Calculated properties

a-InGaZnO4, metal with a share of the trapped electrons at an O vacancy (charge 0) | HSE06 ΔSCF on r2SCAN geometries (remark: not checked against measurements; a learned potential made the glass; some sites may ionize in a larger cell; some sites include a lasting rearrangement of the glass) | mean shift in In 3d core-electron binding energy (ΔCEBE) across the 8 sites whose first coordination shell is 5 O, measured from the In average in the defect-free film -0.46 eV | mean Zn 2p core-level binding-energy shift over 23 Zn sites (relative to the Zn mean in the defect-free film) -0.05 eV | Zn 2p CLS (min. of 23 Zn sites, site BE minus average Zn BE in the defect-free film) -0.89 eV | Zn 2p core-level binding energy shift relative to the Zn average in the defect-free film (maximum over 23 sites where the atom is Zn) 0.65 eV | dispersion (1 s.d.) of zinc 2p core-level shifts among the 23 such sites occupied by zinc 0.38 eV | mean shift in Zn 2p core-electron binding energy (ΔCEBE) across the 3 sites whose first coordination shell is 2 O, measured from the Zn average in the defect-free film 0.23 eV